Calculations on triclinic Cd₂HgSSe₂ (P1) with DFT-PBEsol yield a bulk modulus B0 of 55 GPa.
With DFT-r2SCAN, we obtain for orthorhombic TiCuZnAl (Pmmm) (lattice fixed to that of TiAuZnAl) a lowest optical phonon frequency at Γ (imaginary shown as negative) of 107.7 cm⁻¹.
Calculations on orthorhombic Pt₁₀CuNi (Imm2) with EAM (force field) yield an atomic volume of 14.4 Å³/atom.
Calculations on Cu4SnTe4 (I-42m) with r2SCAN+SOC yield a formation enthalpy of 0.00 eV/atom.
Calculations on tetragonal GaAl₂BN₄ (I4̄) with DFT-PBEsol yield a lowest optical phonon frequency at Γ (imaginary shown as negative) of 281.9 cm⁻¹, a mean high-frequency relative permittivity of 5.144, a directionally averaged long-wavelength refractive index of 2.268 and a birefringence n∥ − n⊥ relative to the optic axis of 0.014.
Calculations on trigonal TiNbAlC (P3̄m1) with r2SCAN+SOC yield an atomic volume of 14.2 Å³/atom.
With DFT-PBEsol, we obtain for cubic MgYCu₂ (Fm3̄m) a bulk modulus B0 of 78 GPa.
With DFT-HSE06, we obtain for hexagonal ZrO (P-62m) (+3.6% shear strain between [0001] and [1-100]) (remark: without LO-TO splitting) a highest optical phonon frequency at Γ of 542 cm⁻¹.